Calculated properties

We ran r2SCAN on antifluorite magnesium methanide and found that its formation energy is 0.16 eV per atom.

We ran HSE06 on hydrogen in an interstitial position (H_i) in gallium monosulfide (space group R-3m) and found that its transition level above valence band (+1/-1) is 1.25 eV and its transition level below conduction band (+1/-1) is 1.16 eV.

When hydrogen in an interstitial position (H_i) in W2Ag3Na3O6F6 (space group R-3) (atomic chemical potentials pinned by the products of host decomposition) is calculated with r2SCAN with HSE06 band edges, the formation energy with Fermi level at valence band top (charge +1) is -0.56 eV, the formation energy with Fermi level at valence band top (charge 0) is 2.24 eV and the formation energy with Fermi level at valence band top (charge -1) is 4.59 eV.

When lanthanum-site zirconium (ZrLa) in CuLa3SiS7 (space group P6_3) is calculated with r2SCAN with HSE06 band edges (remark: further charges may be stable), the zero phonon line (hole capture at charge 0) is 1.99 eV, the relaxation energy (hole capture at charge 0) is 0.34 eV, the mean phonon energy (hole capture at charge 0) is 28 meV, the lower bound on the Huang Rhys factor (hole capture at charge 0) is 11.8, the classical barrier to nonradiative capture (hole capture at charge 0) is 2.03 eV and the emission peak if radiative (hole capture at charge 0) is 1.65 eV.